- MnPtO4 (#13), gap: own, wavelength: 589, thickness: 500: r2SCAN+U calculated energy of the absorption threshold above the fundamental gap 0.42 eV, calculated EP at the smallest direct gap 0.01 eV, index of refraction at 589 nm 3.59, birefringence at 589 nm 0.214
- LiCa3Mg5P5S (#156), gap: G0W0, wavelength: 589, thickness: 500: an independent-particle absorption spectrum (r2SCAN, shifted to G0W0's gap) calculated energy of the absorption threshold above the fundamental gap 2.11 eV, index of refraction at 589 nm 2.57, birefringence at 589 nm 0.034